First-principles data

Y2CuAs2 (space group P63/mmc), (11-20) surface, 6.1 Å film | PBEsol | γ_surf 1.4 J/m2
CaHf2Ir2 (space group I4/mmm), (100) surface, 6.6 Å film | optB86b-vdW (remark: doubtful: it includes the strain energy of another functional's geometry) | γ_surf 1.8 J/m2
CoNi2InSb (space group P-6m2), (11-20) surface, 6.2 Å film | SCAN+rVV10 (remark: doubtful: it includes the strain energy of another functional's geometry) | γ_surf 1.5 J/m2
CaPd2GeSi (space group I4mm), (100) surface, 6.3 Å film | PET-OMAD-S (machine-learned potential) | γ_surf 1.1 J/m2
TaNbGe (space group Pnma, No. 62), (001) surface, 4.2 Å thick film | r2SCAN+SOC | γ_surf 2.3 J/m2
Y4Rh2Au (space group R-3m), (10-11) surface, 4.1 Å film | r2SCAN | γ_surf 1.1 J/m2
SrRhBi (space group P21/m, No. 11), (010) surface, 4.5 Å thick film | PET-OMat-S (machine-learned potential) | γ_surf 0.7 J/m2
Mg2GaAl2 (space group P2/m, No. 10), (001) surface, 20.7 Å thick film | LDA (remark: doubtful: it includes the strain energy of another functional's geometry) | γ_surf 1.1 J/m2
PtTe (space group P42/mmc, No. 131), (101) surface, 6.8 Å thick film | HISS (remark: doubtful: it includes the strain energy of another functional's geometry) | γ_surf 0.7 J/m2
CdHgZn2Te4 (space group Cm, No. 8), (010) surface, 4.4 Å thick film | PBEsol+D3(BJ) (remark: doubtful: it includes the strain energy of another functional's geometry) | γ_surf 0.4 J/m2
Cu2FeAlO4 (space group P-3m1), (10-10) surface, 4.9 Å film | PBEsol (remark: doubtful: the run may have ended in a false, metastable or unconverged electronic or spin state) | γ_surf 0.8 J/m2
ScBN2 (space group C2/m, No. 12), (001) surface, 14.6 Å thick film | PBEsol | γ_surf 0.6 J/m2
La2CrGa6 (space group Fm-3m, No. 225), (110) surface, 12.6 Å thick film | PBEsol (remark: not the ground state) | γ_surf 1.3 J/m2
Cd4ZnSe2Te3 (space group R3m), (11-20) surface, 8.8 Å film | PET-OMat-S+D3(BJ) (machine-learned potential) | γ_surf 0.4 J/m2
Hg2SSe (space group I-42d), (110) surface, 12.7 Å film | PBEsol | γ_surf 0.2 J/m2
platinum (Pt) (space group Fm-3m, No. 225), (311) surface, 4.7 Å thick film | HSE06 (remark: doubtful: it includes the strain energy of another functional's geometry) | γ_surf 1.8 J/m2; vs measured: Pt (Fm-3m): mean surface energy 2.28 J/m² (at the melting point)
Cd3Hg2S3Se2 (space group C2, No. 5), (100) surface, 18.8 Å thick film | PET-MAD-S 1.6 (machine-learned potential) | γ_surf 0.5 J/m2
Zr2Ti2C3 (space group C2/m, No. 12), (001) surface, 5.3 Å thick film | HSE06 (remark: doubtful: it includes the strain energy of another functional's geometry) | γ_surf 2.2 J/m2
WTiSiGe3 (space group C2, No. 5), (100) surface, 6.3 Å thick film | PET-MAD-S 1.6 (machine-learned potential) | γ_surf 1.6 J/m2
PtNi3Cu2Al4 (space group P3m1, No. 156), (11-20) surface, 8.0 Å thick film | HISS (remark: doubtful: it includes the strain energy of another functional's geometry) | γ_surf 1.6 J/m2
BaLa2Co (space group P-3m1, No. 164), (11-20) surface, 8.1 Å thick film | HSE06 (remark: doubtful: it includes the strain energy of another functional's geometry) | γ_surf 0.6 J/m2
RhIn2 (space group I4/mcm, No. 140), (101) surface, 6.4 Å thick film | r2SCAN (remark: doubtful: it includes the strain energy of another functional's geometry) | γ_surf 0.8 J/m2
SrCaPtAu (space group F-43m), (110) surface, 5.1 Å film | PET-OMAD-S (machine-learned potential) | γ_surf 0.5 J/m2
Co4PdNi (space group P-6m2, No. 187), (11-20) surface, 7.6 Å thick film | HSE06 (remark: doubtful: it includes the strain energy of another functional's geometry) | γ_surf 1.5 J/m2